DFT results

formula, theory, remark, result
"amorphous As–Sb–Se (19 at.% As, 22 at.% Sb and 59 at.% Se)", r2SCAN, a learned potential made the glass, low-frequency dielectric constant 18.2
amorphous Al0.35K0.24B0.23Si0.18Ox, r²SCAN with HSE06's shift, a learned potential made the glass, calculated E_Tauc 6.17 eV; refractive index at a wavelength of 633 nm 1.480